{"formula": "cubic MgSe4Zn3", "sg": "P-43m, #215", "case": "nickel dopant on a zinc site (Ni_Zn), atomically ordered alloy", "xc": "r2SCAN with HSE06 band edges", "remark": "this method missed its lab check on levels", "ZPL energy for hole capture by the -1 charge state [eV]": 2.04, "relaxation energy for hole capture in charge state -1 [eV]": 0.23, "average phonon energy ⟨ħω⟩ for hole trapping at a defect of charge -1 [meV]": 24, "lower bound to the Huang-Rhys S factor for hole capture at a centre in charge state -1": 9.5, "classical barrier ΔEb for non-radiative hole capture in the -1 charge state [eV]": 3.55, "photoluminescence linewidth at 300 K for recombination of a valence-band hole with the defect in charge state -1 [eV]": 0.27}